DFT results

CaAg2Te2 (P-3m1) was studied in SCAN+rVV10, where its mean atomic volume equals 27 Å³ per atom.